{"compound": "amorphous InGaZnO4 (cooled at 3 K/ps)", "system": "metal with a share of the trapped electrons at an O vacancy holding one H (charge -1; with two electrons trapped on metals)", "method": "LAK on r2SCAN geometries", "remark": "such values missed their lab check, which had only other elements; a learned potential made the glass; some sites may ionize in a larger cell; some sites include a lasting rearrangement of the glass; most sites are probably less stable than at charge +1", "mean abs(C_Q) of ¹¹⁵In bonded to 5 O (4 sites) [MHz]": 195}
{"compound": "a-InGaZnO (In:Ga:Zn = 3:1:2)", "system": "nearest metal to an H on metal at an O vacancy holding one H (charge +1)", "method": "HSE06 on r2SCAN geometries", "remark": "such values missed their lab check, which had only other elements; a learned potential made the glass; some sites aren't minima in HSE06; some sites include a lasting rearrangement of the glass", "mean absolute nuclear quadrupole coupling constant C_Q of indium-115 across 9 sites where that atom is indium [MHz]": 217, "¹¹⁵In nuclear quadrupole coupling constant C_Q (absolute value, minimum over 9 indium sites) [MHz]": 106, "largest absolute ¹¹⁵In quadrupole coupling constant C_Q among 9 sites where the atom is In [MHz]": 304, "1σ width of the distribution of indium-115 quadrupolar coupling (C_Q) magnitudes over 9 In sites [MHz]": 65, "size of the quadrupole coupling C_Q of ¹¹⁵In (mean over the 6 sites where it's bonded to 4 O and 1 H) [MHz]": 205, "size of the quadrupole coupling C_Q of ¹¹⁵In (mean over the 3 sites where it's bonded to 5 O and 1 H) [MHz]": 239}